{"formula": "W3GeSi5", "sg": "I4mm", "xc": "PET-MAD-S 1.6 (machine-learned potential)", "formation energy [eV per atom]": -0.23}
{"formula": "ordered Rb0.5Na0.5HgBr3", "sg": "#148", "xc": "PET-OMat-S (machine-learned potential)", "lowest q = 0 optical phonon frequency ν_opt (minus sign if imaginary) [cm^-1]": 26.78}
{"formula": "D019 Ti3Sn", "sg": "P63/mmc", "case": "(10-10) surface, 5.1 Å film", "xc": "hybrid DFT (HSE06)", "remark": "doubtful: it includes the strain energy of another functional's geometry", "surface energy σ [J/m2]": 1.71}
{"formula": "La3B2N4", "sg": "Immm", "xc": "SevenNet-0 (machine-learned potential)", "formation energy [eV per atom]": -1.39}